Calculated properties

| formula | system | theory | remark | ⁶⁷Zn quadrupolar coupling constant C_Q [MHz] |
|---|---|---|---|---|
| a-InGaZnO4 model prepared by cooling at 3 K/ps | Zn atom (bonded to 4 O; 3.45 Å from the defect) at an O vacancy holding one H (charge -1; as H on metal; the missing O was bonded to 2 In, 1 Ga and 1 Zn; nearest metals In at 1.3 Å, In at 2.1 Å, Ga at 2.3 Å, Zn at 2.7 Å and Ga at 3.4 Å) | HSE06 on r²SCAN geometries | such values missed their lab check; a learned potential made the glass; metals trap two of the electrons, and in HSE06 such forms are almost never as stable as charge +1 | 26.3 |